DFT results

formula; space group; case; method; static dielectric constant; observed
wurtzite magnesium telluride; No. 186; +2.4% uniaxial strain along [0001]; PBE; 8.1; unstrained MgTe (β, wurtzite, P63mc): static permittivity 6.1